Computed values

Ag2 Te1 Y2 (P-6m2, #187)
functional: DFT-r2SCAN
remark: without LO-TO splitting
highest-frequency Γ mode without LO–TO splitting: 212 cm-1